Calculated properties

KLu2Au3 (P4/mmm); PBEsol; 300 K nanowire resistivity for a square cross section 8 nm on a side: 35.9 uOhm cm
Th4Si3Te2 (P-3m1); linear response in r2SCAN; electron-phonon coupling constant λ (r2SCAN): 0.27
AuCs$_{3}$I$_{2}$ (P$\bar{3}$m1); r2SCAN; formation energy per atom: -1.28 eV per atom
Li2MgTiO4 (I-4m2); r2SCAN; ρ$_{calc}$: 3.50 g/cm^3; ΔE vs. competing phases: 23 meV/atom
FePV (Pnma); r2SCAN; volume per atom: 11.3 Å³/atom
Al$_{2}$LaRh$_{3}$ (P6/mmm); PBEsol; ρ$_{calc}$: 8.12 g/cm^3; density of states at the Fermi level: 0.57 per eV per atom
BaBe$_{2}$N$_{2}$ (I4/mcm); r2SCAN; net magnetic moment μ: 0.00 Bohr magnetons per atom
K$_{2}$O$_{8}$ThV$_{2}$ (R$\bar{3}$m); r2SCAN; net magnetic moment μ: 0.00 Bohr magnetons per atom
BiCuOTh (P4/nmm); HSE06; calculated energy band gap: 0.00 eV
B$_{10}$O$_{21}$Pb$_{6}$ (P$\bar{1}$); r2SCAN; formation energy per atom: -2.21 eV per atom
RbThAu4 (P6/mmm); r2SCAN; volume per atom: 27.9 Å³/atom
C$_{2}$InKO$_{6}$ (R$\bar{3}$); r2SCAN; net magnetic moment μ: 0.00 Bohr magnetons per atom